First-principles data

TASK predicts that the oxygen-vacancy–hydrogen complex near the interface of m-HfO2(001) grown on a-SiO2 (distance from interface 1 into the amorphous SiO2: 0.6 Å) (remark: one site in one model; a metastable level in HSE06; its rebonding leaves an atom further out short of a bond; the same calculation in HSE06 missed its lab check) has a CTL (0/-1) relative to the m-HfO2 VBM of 4.29 eV.